Simulation summary

[RPBE] interstitial N at the (10 -6 -4 1)/(8 -6 -2 -9) asymmetric grain boundary (70°) of hcp Ru, site ranked 42 of 130 from the most stable by a learned potential, 0.99 solute atoms per nm² (remark: not checked against measurements): segregation energy from its most stable site in bulk Ru (negative if bound) = -1.07 eV